Computed values

According to r2SCAN+U, NbVO4 (Cmm2) has a NN Nb–O separation of 1.92 angstrom and a NN V–O separation of 1.99 angstrom.
According to r2SCAN, L12 TaIr3 (Pm-3m) has a NN Ta–Ir separation of 2.76 angstrom.
According to r2SCAN, Sc3Te2S2 (C2/m) has a NN Sc–S separation of 2.63 angstrom and a NN Sc–Te separation of 2.86 angstrom.
At the r2SCAN+rVV10 level, PdB2S4O16 (P-1) shows a NN S–O separation of 1.41 angstrom, a NN B–O separation of 1.46 angstrom and a NN Pd–O separation of 2.00 angstrom.
According to r2SCAN, ReTeS (F-43m) has a NN Re–S separation of 2.33 angstrom and a NN Re–Te separation of 2.82 angstrom.
At the r2SCAN+rVV10 level, VW3Se8 (P-6m2) shows a NN V–Se separation of 2.48 angstrom and a NN W–Se separation of 2.53 angstrom.
At the r2SCAN level, CaAl2Ge2O8 (P-3) shows a NN Al–O separation of 1.70 angstrom, a NN Ge–O separation of 1.70 angstrom and a NN Ca–O separation of 2.41 angstrom.
At the r2SCAN+rVV10 level, BaYCuTe3 (Cmcm) shows a NN Cu–Te separation of 2.64 angstrom, a NN Y–Te separation of 3.02 angstrom and a NN Ba–Te separation of 3.46 angstrom.
At the r2SCAN+rVV10 level, LiC2HO4·H2O (P1) shows a NN H–O separation of 0.98 angstrom, a NN C–O separation of 1.21 angstrom and a NN Li–O separation of 2.00 angstrom.
According to r2SCAN, Mg2NbN3 (C2/c) has a NN Nb–N separation of 1.91 angstrom and a NN Mg–N separation of 2.10 angstrom.
At the r2SCAN level, CsKHfO3 (Cmcm) shows a NN Hf–O separation of 1.91 angstrom, a NN K–O separation of 2.64 angstrom and a NN Cs–O separation of 3.05 angstrom.
At the r2SCAN level, LiGeBO4 (I-4) shows a NN B–O separation of 1.47 angstrom, a NN Ge–O separation of 1.76 angstrom and a NN Li–O separation of 1.99 angstrom.
At the r2SCAN+U level, Na2CrCl4 (P21/c) shows a NN Cr–Cl separation of 2.40 angstrom and a NN Na–Cl separation of 2.77 angstrom.
At the r2SCAN+U level, pyrochlore Er2V2O7 shows a NN V–O separation of 1.93 angstrom and a NN Er–O separation of 2.15 angstrom.
According to r2SCAN, barite-type CaSO4 (Pnma) has a NN S–O separation of 1.46 angstrom and a NN Ca–O separation of 2.31 angstrom.
At the r2SCAN level, α-cristobalite GeO2 shows a NN Ge–O separation of 1.74 angstrom.
According to r2SCAN, Ba2CrNbS6 (C2/m) has a NN Cr–S separation of 2.39 angstrom, a NN Nb–S separation of 2.44 angstrom and a NN Ba–S separation of 3.14 angstrom.
At the r2SCAN+rVV10 level, Zn2GeTe4 (I-42m) shows a NN Ge–Te separation of 2.61 angstrom and a NN Zn–Te separation of 2.63 angstrom.
At the r2SCAN+rVV10 level, SrCa5Te6 (C2/m) shows a NN Ca–Te separation of 3.14 angstrom and a NN Sr–Te separation of 3.26 angstrom.
According to r2SCAN, LaAl(BO3)2 (R-3) has a NN B–O separation of 1.37 angstrom, a NN Al–O separation of 1.91 angstrom and a NN La–O separation of 2.48 angstrom.
According to r2SCAN, CsK2Sc(PO4)2 (P-3m1) has a NN P–O separation of 1.51 angstrom, a NN Sc–O separation of 2.10 angstrom, a NN K–O separation of 2.70 angstrom and a NN Cs–O separation of 3.23 angstrom.
At the r2SCAN+rVV10 level, BiThTe (P4/nmm) shows a shortest Bi–Bi bond length of 3.18 angstrom and a NN Th–Te separation of 3.29 angstrom.
At the r2SCAN+rVV10 level, Sb2TeS2 (R3m) shows a NN Sb–S separation of 2.70 angstrom and a NN Sb–Te separation of 2.94 angstrom.
At the r2SCAN+rVV10 level, SiAsS3 (C2/m) shows a NN Si–S separation of 2.12 angstrom and a NN As–S separation of 2.54 angstrom.